Computed values

1. YScAg2Sn2 (space group P3m1): r2SCAN average volume of yttrium atoms by Bader partitioning 16.7 Å3, average volume of scandium atoms by Bader partitioning 13.1 Å3, average volume of silver atoms by Bader partitioning 23.8 Å3, average volume of tin atoms by Bader partitioning 29.2 Å3
2. cubic Ag₂Ca (space group Fd3̄m, no. 227): r2SCAN average volume of calcium atoms by Bader partitioning 15.4 Å3, average volume of silver atoms by Bader partitioning 25.4 Å3